First-principles data

When the (100) surface plane of In4AlP2Sb3 (space group C2, no. 5) (14.6 Å thick layer) is calculated with GGA-PBEsol, the ionization potential (IP) is 4.31 eV.
We ran r2SCAN meta-GGA on the (110) surface of VNiGa2 (space group P4/mmm) (5.7 Å film) (remark: doubtful) and found that its mean nearest-neighbour distance is 2.504 Å, its z_max − z_min of the slab's atomic positions is 4.125 Å and its minimum interatomic distance is 2.420 Å.
When a K atom occupying a Sr lattice site in SrPd4In (space group F-43m, no. 216) (x_K = 25%) is calculated with HSE06 hybrid DFT (remark: doubtful), the DOS near E_F (about ±0.4 eV) is 0.356 states/eV per atom.
When a Ca atom occupying a Sr lattice site (3-fold site) in Sr5Pd2In (space group Fmmm, no. 69) (1 out of 20) is calculated with HSE06 hybrid DFT, the DOS near E_F (about ±0.4 eV) is 0.431 states/eV per atom.
We ran r²SCAN+rVV10 on the (010) surface plane of Fe3Si4 (space group C2/m, no. 12) (7.2 Å thick layer) and found that its magnetic moment per atom is 0.89 Bohr magnetons per atom.
We ran HSEsol on CsRbSb2S4 (space group C2, no. 5) and found that its CBM effective mass is 0.64 m_0.
We ran r²SCAN+SOC on the (110) surface plane of Gd2AgZn (space group P4/mmm, no. 123) (5.1 Å thick layer) and found that its magnetic moment per atom is 4.04 Bohr magnetons per atom.
When Al substituting for Cd in Cd2Sn2AsSb3 (space group C2) (1 in 8) is calculated with GGA-PBEsol, the computed electronic gap between occupied and empty levels is 0.000 eV.
When Ir substituting for Mg in akimotoite (MgSiO3) (space group R-3) (1 in 14) is calculated with MACE-MPA-0 (machine-learned potential), the substitutional energy is 7.22 eV.
We ran r2SCAN meta-GGA on a Ba atom occupying a K lattice site in Rb4K2Fe2O5 (space group Cm, no. 8) (1 out of 4) (remark: doubtful: it includes the strain energy of another functional's geometry) and found that its substitutional energy is -0.04 eV.
When FeIr6Ga5 (space group C2/m) is calculated with r2SCAN meta-GGA, the DOS near E_F (about ±0.4 eV) is 0.467 states/eV per atom, the spin polarization ratio near the Fermi energy is -19.54 % and the largest single-site spin moment (m_max) is 3.395 μB.
We ran SG4 on Ag5CuSn2 (space group Fmm2, no. 42) and found that its DOS near E_F (about ±0.4 eV) is 0.275 states/eV per atom.
We ran r2SCAN meta-GGA on the (11-20) surface plane of RhCoPt2 (space group R-3m, no. 166) (4.0 Å thick layer) and found that its DOS near E_F (about ±0.2 eV) is 0.987 states/eV per atom, its spin polarization ratio near the Fermi energy is -61.06 % and its largest single-site spin moment (m_max) is 2.267 μB.
When MgRuPb2O6 (space group C2/m, no. 12) is calculated with mBEEF, the DOS near E_F (about ±0.4 eV) is 0.242 states/eV per atom, the spin polarization ratio near the Fermi energy is 63.22 % and the largest single-site spin moment (m_max) is 1.535 μB.
As measured, bulk FeB (Pnma) has a band gap of 0 eV (a metal, no gap). We ran HSE06 hybrid DFT on the (100) surface plane of iron monoboride (FeB) (space group Cmcm, no. 63) (4.2 Å thick layer) and found that its computed VBM–CBM gap is 0.00 eV.
We ran r²SCAN+D3(BJ) on TeAsI (space group P21/m, no. 11) and found that its formation energy is -0.24 eV atom⁻¹.
When the (110) surface plane of RbBaHgBi (space group F-43m, no. 216) (8.9 Å thick layer) is calculated with r2SCAN meta-GGA, the surface energy per unit area is 0.34 J m-2.
When GaAl4P2Sb3 (space group Imm2, no. 44) is calculated with GGA-PBEsol, the cell volume per atom is 25.4 A^3/atom.
When InGa5Te3Se3 (space group Cm, no. 8) is calculated with MACE-MPA-0+D3(BJ) (machine-learned potential), the formation energy is -0.41 eV atom⁻¹.
When La6Ag2Zn (space group P-3m1, no. 164) is calculated with r²SCAN+rVV10, the DOS near E_F (about ±0.2 eV) is 1.069 states/eV per atom.
We ran BEEF-vdW on a neutral O interstitial defect in AuAg12Sn6 (space group R-3, no. 148) (38 atoms per supercell) and found that its DOS near E_F (about ±0.4 eV) is 0.337 states/eV per atom.
When the (110) surface of CuSnSbSe3 (space group P21/m) (10.7 Å film) is calculated with r2SCAN meta-GGA (remark: doubtful: it includes the strain energy of another functional's geometry), the surface energy per unit area is 0.15 J m-2.
When a (101) surface slab of Nb4CrSi3 (about 9 Å thick, with tantalum in place of the outermost niobium) is calculated with HSE06 hybrid DFT, the work function is 4.26 eV.
When neutral Ti on the Ta site (site 1 of 3) in Ta3TiV2C6 (space group P3m1, no. 156) (supercell size: 48 atoms, reference: pure elements) is calculated with MACE-MPA-0 (machine-learned potential), the defect formation energy is -0.75 eV.